The reaction Mo(CO)6 → MoC6O6* (in which its C bonds to the surface's O) on pristine amorphous HfO2 (slab cell with a surface area of 1.19 nm²) was studied in rev-vdW-DF2//r2SCAN+rVV10 (remark: not checked against measurements; one patch of a glass that a learned potential made), where its E(adsorbed products) − E(separated reactants) equals -0.94 eV.
The reaction Mo(CO)6 → Mo(CO)5* + CO at a full inhibitor layer of octylphosphonic acid (bound by OctPO3H2 + OH* → PC8H18O3* + H2O; 4.1 per nm²), less one molecule per cell, on amorphous SiO2 with 4.1 OH per nm² (1.45 nm² cell) was studied in rev-vdW-DF2//r2SCAN+rVV10 (remark: not checked against measurements; one patch of a glass that a learned potential made; the reference layer relaxed to a lower form; the slab has a lower form), where its E(adsorbed products) − E(separated reactants) equals 1.12 eV.